First-principles data

Calculations on RbHgGaF$_6$ (P312) with N12 yield an average electron effective mass of 0.86 mₑ.

With r²SCAN, we obtain for SrCaAu$_2$As$_2$ (Imm2) a calculated density of 7.869 g/cc, a mean nearest-neighbor separation of 2.793 Å, an a-axis lattice constant of 4.451 Å, a b-axis length of 16.52 Å, a c-axis length of 7.707 Å and an average distance between Sr and its 12 nearest neighbours of 3.306 Å.

Calculations on AlInNb$_2$O$_8$ (Cm) with PET-OMAD-S (machine-learned potential) yield an aggregate shear-wave velocity V$_S$ of 3.286 km s⁻¹ and a Θ$_D$ (elastic) of 467.3 K.

Calculations on RbMgH$_2$F (P4/mmm) (+0.75% strain applied along the [110] axis) with SOGGA11 (remark: without LO-TO splitting) yield a maximum zone-center phonon frequency (no LO-TO splitting) of 809 cm^-1.

Calculations on monoclinic NiP$_2$ (C2/c) with HSE06 yield a theoretical band gap of 1.40 eV. Measurements on NiP2 (C2/c) find a band gap of 0.5 eV (monoclinic, polycrystal, thermal gap extrapolated to 0 K, resistivity vs temperature).

Calculations on 1T-PtSe$_2$ (+1.5% strain applied along the [11$\bar{2}$0] axis) with r2SCAN+D3(BJ) yield a min. optical phonon freq. at Γ (imag. as negative) of 172.4 cm^-1.

Calculations on Ba2LaAuO6 (Fm-3m) with HSE06+BSE (remark: doubtful) yield an E$_b$ (lowest direct exciton) of 0.870 eV and a n(589 nm) with excitonic effects of 2.350.

With LDA, we obtain for Cu$_3$SbTe$_4$ (I$\bar{4}$2m) (remark: without LO-TO splitting) a maximum zone-center phonon frequency (no LO-TO splitting) of 204 cm^-1.

With r²SCAN, we obtain for MgBeSi$_2$As$_4$ (I$\bar{4}$) a theoretical smallest direct gap of 1.477 eV.

With MACE-MPA-0 (machine-learned potential), we obtain for TaZnGaGe (I$\bar{4}$m2) (remark: without LO-TO splitting) a maximum zone-center phonon frequency (no LO-TO splitting) of 235 cm^-1.

With rVV10, we obtain for Ti2SSe2Te (P3m1) a min. optical phonon freq. at Γ (imag. as negative) of 27.11 cm^-1.

With PBEsol, we obtain for InGa6P4Sb3 (Cm) (on the lattice of InGa6As4Sb3) a min. optical phonon freq. at Γ (imag. as negative) of 39.64 cm^-1.